Q: What does DFT (r2SCAN) give for tetragonal PbPd₂La₂ (space group P4/mbm)?
A: The heat of formation is -0.91 eV atom⁻¹.

Q: What does r2SCAN+rVV10 give for monoclinic CuYCaBr₆ (space group C2)?
A: The volume per atom is 30.7 A^3/atom.